Simulation summary

Task: estimate the GGA-PBEsol result for MgHf₂Ti₂Hg₄B₄ (0001) (No. 164).
Answer: surface energy 1.04 J/m2

Task: estimate the r²SCAN result for CsY3ThCoNi2C9 (Pmn21).
Answer: bulk modulus 94 GPa